Simulation summary

| Compound | Symmetry | Case | Theory | Result |
|---|---|---|---|---|
| ScAgPtO4 | #74 | neutral V_O defect (next to 1 Ag, 1 Pt and 2 Sc), supercell size: 28 atoms | HSE06 hybrid DFT | computed widest gap in the density of states around EF 2.101 eV; computed HOMO-LUMO gap 2.101 eV |
| HfGeO4 | I41/amd | Ga substituting for Ge, 1 in 8 | HSE06 hybrid DFT | computed widest gap in the density of states around EF 5.546 eV; computed HOMO-LUMO gap 0.268 eV; net magnetic moment of the simulation cell (spin only) 1 μ_B; largest local spin magnetic moment μ_spin 0.203 μ_B |